Calculated properties

compound & space group & case & method & remark & ²⁹Si isotropic hyperfine coupling constant [MHz] & axial component b of the ²⁹Si hyperfine tensor (A∥ = a + 2b) [MHz] \\
\hline
β-Si$_{3}$N$_{4}$ & P6$_{3}$/m, hexagonal & Ge atom occupying a Si lattice site complexed with H in an interstitial position, charge 0, spin 1/2, about Cs symmetry, nucleus: Si with 4 N at 1.71 to 1.74 Å, 2.91 Å from the atom with the most spin, mean of 2 alike & PBEsol on HSE06 geometries & this charge is never the stable one; the isotropic part lacks core polarization & 4.25 & -0.48 \\
zinc-blende SiC & - & C vacancy defect complexed with a Si vacancy defect, 3C polytype, charge +1, spin 3/2, about C3v symmetry, nucleus: Si with 4 C at 1.88 to 1.89 Å, 4.61 Å from the atom with the most spin, mean of 3 alike & r2SCAN on HSE06 geometries & a state with opposed spins is lower; not HSE06's ground state; the isotropic part lacks core polarization & -2.58 & -0.47 \\
c-Si & - & substitutional In impurity complexed with a substitutional Sn impurity, charge 0, spin 1/2, about C3v symmetry, nucleus: Si with 4 Si at 2.35 to 2.36 Å, 5.86 Å from the atom with the most spin, mean of 3 alike & PBEsol on HSE06 geometries & the isotropic part lacks core polarization & -6.13 & -1.93 \\